1. β-Ga2O3:Ge (C2/m, [Ge] = 9.5×10²⁰ cm⁻³, on 2.5% of Ga sites), periodic neutral impurity centers of C_1h symmetry, 4 O in the first coordination shell, pristine r2SCAN lattice vectors, non-SOC calculation: TASK on r2SCAN geometries (remark: the same calculation in HSE06 missed its lab check; another form is close in energy, and other methods may prefer it) optical (conductivity) effective mass of electrons in the a direction (undoped host, RBA, same carrier density) 0.456 m0, optical effective mass along b of the undoped host in the rigid-band approximation at the same electron concentration 0.433 m0, conductivity effective mass normal to a and b for the undoped host with rigid bands filled to the same electron concentration 0.427 m0
2. β-Ga2O3 (C2/m) with Hf on 1.67% of the Ga sites (6.3×10²⁰ cm⁻³), periodic array of neutral dopants, site beside 6 O, at the undoped r2SCAN lattice, no spin-orbit coupling: LAK on r2SCAN geometries (remark: the same calculation in HSE06 missed its lab check) optical (conductivity) effective mass of electrons in the a direction (undoped host, RBA, same carrier density) 0.400 m0, optical effective mass along b of the undoped host in the rigid-band approximation at the same electron concentration 0.393 m0, conductivity effective mass normal to a and b for the undoped host with rigid bands filled to the same electron concentration 0.386 m0